Calculated properties

Ca₂FeO₃ (P3̄m1, no. 164) by PBEsol+DMFT → maximum PM-phase persistent d-shell moment 3.879 μB, max. d-shell μ_inst 3.897 μB
Rh₂PdSn (I4/mmm, no. 139) by GGA-PBEsol → c13 191.0 GPa, c33 270.6 GPa, c44 112.0 GPa, Drude plasma energy ħω_p averaged over directions 4.736 eV, in-plane Drude plasma frequency 4.377 eV, free-carrier plasma energy in the c direction 5.383 eV
Ru₂Rh (R32, no. 155) by r2SCAN+D3(BJ)+SOC → DOS within ~0.2 eV of EF 0.819 states/eV per atom
RbScO2 (P63/mmc), +1% uniaxial strain along [1-100] by r²SCAN → average transverse strain -0.202 %
Au₄Si (I4̄2m, no. 121) by DFT-LDA → DOS within ~0.4 eV of EF 0.149 states/eV per atom
MgHgZn₂S₄ (P3m1, no. 156) by GGA-PBEsol → c13 46.10 GPa, c33 121.3 GPa, c44 19.42 GPa, VRH Poisson's ratio 0.345, polycrystalline P-wave velocity 4.547 km/s, speed of sound (shear waves, polycrystal) 2.211 km/s
Sc3S (Cmcm) by GGA-PBEsol → Debye temperature derived from elastic moduli 448.3 K
Ga₃AlNP₃ (Pmm2, no. 25) by r2SCAN+SOC → reciprocal of the direction-averaged inverse hole effective mass 0.292 m₀